baddeleyite-type HfO2, barium-for-hafnium substitution next to a sulfur-for-oxygen substitution, charge +1, spin 1/2, on the O site with 3 Hf at a mean 2.08 Å, about C1 symmetry, nucleus: Hf with 7 O at 2.09 to 2.27 Å and 1 S at 2.54 Å, 2.54 Å from the atom with the most spin
functional: DD-PBE0 on HSE06 geometries
remark: this charge is never the stable one
atomic spin population (Voronoi partitioning): 0.000 electrons

Si, tellurium–vacancy pair, charge 0, spin 1, about C3v symmetry, nucleus: Si with 4 Si at 2.36 to 2.37 Å, 3.97 Å from the atom with the most spin, mean of 6 alike
functional: PBEsol on HSE06 geometries
remark: the ground state is unsure
atomic spin population (Voronoi partitioning): 0.032 electrons

4H-SiC, carbon-on-silicon antisite next to a nitrogen-for-carbon substitution, 4H polytype, charge 0, spin 1/2, on the hexagonal site of C and the quasi-cubic site of Si, about Cs symmetry, nucleus: C with 4 Si at 1.88 to 1.90 Å, 4.41 Å from the atom with the most spin
functional: r2SCAN on HSE06 geometries
atomic spin population (Voronoi partitioning): 0.018 electrons

cubic Y2O3 (space group Ia-3), F on O's site next to Zr on Y's site, charge +1, spin 1/2, on the Y site with 6 O at a mean 2.28 Å, about C1 symmetry, nucleus: Y with 6 O at 2.25 to 2.34 Å, 3.48 Å from the atom with the most spin
functional: r2SCAN on HSE06 geometries
atomic spin population (Voronoi partitioning): 0.004 electrons

zircon-type HfSiO4, manganese-for-hafnium substitution, charge -2, spin 5/2, about D2d symmetry, nucleus: Si with 4 O at 1.60 to 1.64 Å, 3.0 Å from the atom with the most spin, mean of 2 alike
functional: r2SCAN on HSE06 geometries
atomic spin population (Voronoi partitioning): 0.001 electrons

diamond-cubic Ge (space group Fd-3m), interstitial Ti, at the measured lattice, charge +2, spin 1, about C3v symmetry, nucleus: Ge with 4 Ge at 2.44 to 2.57 Å and 1 Ti at 2.58 Å, 2.58 Å from the atom with the most spin, mean of 3 alike
functional: PBEsol on HSE06 geometries
atomic spin population (Voronoi partitioning): 0.029 electrons

HfZrO4 (space group Pc), Al on Zr's site next to Ti on Hf's site, polar orthorhombic phase, Hf and Zr in alternate (001) planes, charge 0, spin 1/2, about C1 symmetry, nucleus: Zr with 7 O at 2.03 to 2.30 Å, 3.69 Å from the atom with the most spin
functional: HSE
remark: a lower, rearranged state exists
atomic spin population (Voronoi partitioning): -0.001 electrons
d-orbital spin population in the atom's PAW sphere: -0.001 electrons

hexagonal La2O3, manganese-for-lanthanum substitution, charge -1, spin 5/2, about C3v symmetry, nucleus: La with 7 O at 2.35 to 2.81 Å, 5.52 Å from the atom with the most spin
functional: PBEsol on HSE06 geometries
atomic spin population (Voronoi partitioning): 0.004 electrons

GaN, germanium-for-gallium substitution next to a nitrogen interstitial, charge +1, spin 1/2, about C1 symmetry, nucleus: Ge with 4 N at 1.80 to 1.88 Å, part of the defect, 2.66 Å from the atom with the most spin
functional: HSE
atomic spin population (Voronoi partitioning): 0.022 electrons
site-projected net spin of s character (PAW sphere): 0.007 electrons
p-orbital spin population in the atom's PAW sphere: 0.017 electrons
d-orbital spin population in the atom's PAW sphere: 0.006 electrons

α-quartz SiO2 (space group P3221, No. 154), hafnium-for-silicon substitution next to the copper interstitial, charge 0, spin 1/2, about C1 symmetry, nucleus: Cu with 2 O at 2.14 to 2.17 Å and 1 Hf at 2.61 Å, part of the defect and with the most spin
functional: HSE
remark: this charge is never the stable one
atomic spin population (Voronoi partitioning): 0.443 electrons
site-projected net spin of s character (PAW sphere): 0.160 electrons
p-orbital spin population in the atom's PAW sphere: 0.025 electrons
d-orbital spin population in the atom's PAW sphere: -0.058 electrons

rutile GeO2 (space group P42/mnm, No. 136), technetium-for-germanium substitution, charge +2, spin 1/2, about D2h symmetry, nucleus: Tc with 6 O at 1.88 Å, part of the defect and with the most spin
functional: r2SCAN on HSE06 geometries
atomic spin population (Voronoi partitioning): 0.825 electrons

m-ZrO2, tungsten-for-zirconium substitution, charge +1, spin 1/2, about C1 symmetry, nucleus: Zr with 7 O at 2.05 to 2.27 Å, 3.44 Å from the atom with the most spin
functional: r2SCAN on HSE06 geometries
atomic spin population (Voronoi partitioning): 0.009 electrons